Ru substituting for Al at the Σ5 (310)[001] symmetric tilt grain boundary in CsCl-type NiAl, substituting on the most open Al site, one solute atom per 0.78 nm²; r2SCAN (remark: not checked against measurements); energy of the segregated solute minus that of the solute on a substitutional site in bulk NiAl -0.52 eV